DFT results

the reaction Mo(PhEt)2(g) → Mo(s) + 3/2 cyclo[C(CHCH2)CHCHCHCHCH](g) + 2 C2H4(g), PhEt: ethylbenzene
functional: RPBE//rev-vdW-DF2
remark: this method missed its lab check, putting depositions too far uphill
electronic reaction energy ΔE_r: 0.77 eV
reaction free energy ΔG(T = 200 °C, p_i = 1 bar for each gas): -1.61 eV
reaction free energy ΔG(T = 300 °C, p_i = 1 bar for each gas): -2.07 eV
reaction free energy ΔG(T = 400 °C, p_i = 1 bar for each gas): -2.53 eV

reaction Ru(C6H6)(tmm)(g) + 4 CH3CH(CH3)OH(g) → Ru(s) + 4 CH3C(CH3)O(g) + 5 C2H4(g), tmm: trimethylenemethane
functional: RPBE//rev-vdW-DF2
remark: this method missed its lab check, putting depositions too far uphill
electronic reaction energy ΔE_r: 1.09 eV
reaction free energy ΔG(T = 200 °C, p_i = 1 bar for each gas): -3.01 eV
reaction free energy ΔG(T = 300 °C, p_i = 1 bar for each gas): -3.76 eV
reaction free energy ΔG(T = 400 °C, p_i = 1 bar for each gas): -4.50 eV